* MgSc4Al6O16 (C2/m, No. 12), neutral O vacancy defect, in the oxygen-rich limit: r2SCAN energy of formation 6.73 eV
* PbSn3Te4 (Pm-3m, No. 221): HSE06 (remark: without spin-orbit coupling) calculated band gap 0.21 eV
* CrVTeO6 (P42nm, No. 102): r2SCAN+U calculated band gap 1.52 eV
* BaScGe (I4/mmm): r2SCAN formation energy per atom -0.67 eV atom⁻¹
* vanadium(II) phosphate (Pca21, No. 29), neutral vanadium vacancy defect: r2SCAN+U vacancy-induced change in total magnetic moment 1 Bohr magnetons
* Ni2GaSi3 (Pn-3m, No. 224): revTPSS density 5.68 g/cm3, total density of states (TDOS) at EF 0.19 per eV per atom
* Rb2NaRuBr6 (P21/c): HSE06 calculated Eg (direct) 1.94 eV
* RbKNaTlF6 (P21, No. 4): HSEsol calculated Eg (direct) 5.83 eV, calculated SOC-corrected band gap 5.69 eV, density 4.43 g/cm3, E_hull (compound itself excluded from the hull) 42 meV atom⁻¹
* ScTc (Pm-3m): r2SCAN formation energy per atom -0.02 eV atom⁻¹
* HgZr4N3 (10-10) (P63/mmc, No. 194): PBEsol workfunction 3.30 eV
* PtGe2O6 (P21/c): HSE06 calculated band gap 3.28 eV
* Ba6Sn5O16 (I4/mmm, No. 139): r2SCAN shear modulus μ 84 GPa, Young's modulus of elasticity 210 GPa
* ScSbSi2Se6 (R3): HSE06 calculated Eg (direct) 2.39 eV, calculated SOC-corrected band gap 2.04 eV
* Co3Sn7 (Im-3m, No. 229): r2SCAN density 8.68 g/cm3, E_hull (compound itself excluded from the hull) 126 meV atom⁻¹, E_coh per atom 3.54 eV atom⁻¹, total density of states (TDOS) at EF 0.32 per eV per atom
* ordered Sr2ZrGe0.5Si0.5O6 (R-3, No. 148): r2SCAN formation energy per atom -3.20 eV atom⁻¹
* Ba2MgS3 (Pnma, No. 62): HSEsol calculated band gap 3.08 eV